Computed values

HISS predicts that an unsaturated As bond with As, Ga and In back-bonds, one each, near the interface of Al₂O₃ on As-terminated In₀.₅Ga₀.₅As(001) (1.4 Å into the In0.5Ga0.5As from interface 2, the lower As-terminated (001) face of In0.5Ga0.5As against Al2O3, total charge -1, reaction: As-H + H in a bond of the channel → bare As + H2) (remark: one path at one site in one model; the bonds that change differ from those named; not checked against measurements) has an energy of the initial state relative to the neutral dangling bond alone, H2 in the gas and an electron at the conduction edge of In0.5Ga0.5As of -0.68 eV, an energy of the transition state relative to the neutral dangling bond alone, H2 in the gas and an electron at the conduction edge of In0.5Ga0.5As of 0.91 eV and an energy of the final state relative to the neutral dangling bond alone, H2 in the gas and an electron at the conduction edge of In0.5Ga0.5As of -0.51 eV.